Simulation summary

Ni3PdH (Pm-3m) / DFT (PBEsol) / calculated density: 9.85 g/cm^3 / density of states at the Fermi energy: 1.61 per eV per atom
Y$_2$RuO$_5$ (C2/c, #15) / DFT (r2SCAN) / computed minimum vertical gap between the valence and conduction bands: 0.70 eV